First-principles data

* Ba2CuWO6 [I4/mmm], (001) facet, half a layer of Ba termination above O: r²SCAN surface energy per unit area 1.0 J/m2
* beta-lithium orthotantalate, interstitial Ta: HSE06 ε(5+/3+) − E_v 3.69 eV, E_c − ε(5+/3+) 2.52 eV, ε(3+/2+) − E_v 4.28 eV, E_c − ε(3+/2+) 1.93 eV, ε(2+/+) − E_v 4.36 eV, E_c − ε(2+/+) 1.86 eV
* Cu2SiO3 [Imm2], (051) surface, ending in half a plane of O over Cu, from the bulk band edges: HSE06 EA 4.4 eV
* anatase titanium dioxide, Al–Nb defect pair (Al_{Ti}–Nb_{Ti}): HSE06 (remark: shallow levels aren't counted) lowest stable charge state q_min 0 e